First-principles data

Crystal, Space group, Method, Maximum first-shell bond length around barium [angstrom]
Ti2SrBaO6, "Imm2, no. 44", PBEsol, 2.859